First-principles data

Compound; Case; Method; Remark; Free-surface segregation energy from an interstitial site in bulk TiSi2 (negative if bound), solute on the TiSi2 fracture surface [eV]
interstitial N at the coincidence interface of C54 TiSi2(001) with Ru(0001); one solute atom per 0.79 nm², matched at 1:3 surface cells, rotated by 29.9°, Ru strained by 2% and 1.4%, with a the shortest axis and c the longest; r2SCAN; "not checked against measurements; an idealized interface, with no sites tried inside the Ru; the conductor would break within itself first"; -2.27
interstitial F at the coherent interface of C54 TiSi2(001) with O-terminated α-quartz SiO2(0001); one solute atom in 0.59 nm², cells matched 1:1 at the surfaces, in-plane twist 0.1°, SiO2 strains -2.9% and -3.4%, abc setting ordered shortest to longest; r2SCAN; "not checked against measurements; an idealized interface, with no sites tried inside the SiO2; the host has moments that may be an artifact; the conductor would break within itself first; the fracture surfaces are metastable; the bare oxygen-rich face may have a lower form"; -4.93